Calculated properties

A neutral palladium vacancy defect (next to 3 Ag, 6 Pd and 5 Sc) in rhombohedral AgPd4Sc3 (space group R-3m) (32-atom host supercell, chemical potentials taken from the elemental phases) was studied in DFT (r2SCAN) (remark: doubtful), where its formation energy equals 1.48 eV. Within DFT (r2SCAN), a neutral F vacancy (5-fold site) in Cs2MoF5 (space group P4/mmm) (32-atom cell, from the pure elements) is found to have a formation energy of 5.63 eV. A neutral niobium vacancy defect (site 3 of 5) in tetragonal RhNb14Ta (space group P4/mmm) (32-atom host supercell, chemical potentials taken from the elemental phases) was studied in hybrid DFT (HSE06) (remark: doubtful: it includes the strain energy of another functional's geometry), where its formation energy equals 3.28 eV. Within DFT (PBEsol), a neutral platinum vacancy defect in hexagonal Pd3Pt3Ti2 (space group P63/mmc) (48-atom host supercell, chemical potentials taken from the elemental phases) is found to have a formation energy of 2.67 eV. Within PET-OMAD-S+D3(BJ) (machine-learned potential), a neutral aluminum vacancy defect in monoclinic ordered In0.75Al0.25P0.5As0.5 (space group C2) (32-atom host supercell, chemical potentials taken from the elemental phases) is found to have a formation energy of 3.88 eV. Within r2SCAN+D3(BJ), a neutral H interstitial in La3MoO6 (space group R-3) (40-atom cell, from the pure elements) (remark: not the ground state; doubtful: it includes the strain energy of another functional's geometry) is found to have a formation energy of 0.21 eV. A neutral S vacancy (site 7 of 7) in Pb3Bi2S6 (space group P-1) (44-atom cell, from the pure elements) was studied in PET-OMAD-S (machine-learned potential), where its formation energy equals 1.82 eV. Neutral interstitial lithium in rhombohedral In2LaCsBr6 (space group R3) (40-atom host supercell, chemical potentials taken from the elemental phases) was studied in DFT (PBEsol), where its formation energy equals 0.24 eV. Within hybrid DFT (HSE06), a neutral native yttrium interstitial in monoclinic Au4Pd3Y (space group C2/m) (32-atom host supercell, chemical potentials taken from the elemental phases) (remark: doubtful: it includes the strain energy of another functional's geometry) is found to have a formation energy of -1.28 eV. Within DFT (r2SCAN), neutral antisite sulfur on the thorium sublattice in monoclinic ThBaCs2S4 (space group P2/m) (32-atom host supercell, chemical potentials taken from the elemental phases) is found to have a formation energy of 9.36 eV. Neutral interstitial copper in tetragonal In2Ba3O5Se (space group P4/mmm) (33-atom host supercell, chemical potentials taken from the elemental phases) was studied in PET-OMAD-S+D3(BJ) (machine-learned potential), where its formation energy equals 1.59 eV. A neutral aluminum vacancy defect (site 2 of 3) in tetragonal ordered CuGa0.5Al1.5 (space group P-4m2) (48-atom host supercell, chemical potentials taken from the elemental phases) was studied in DFT (PBEsol) (remark: doubtful), where its formation energy equals 2.25 eV.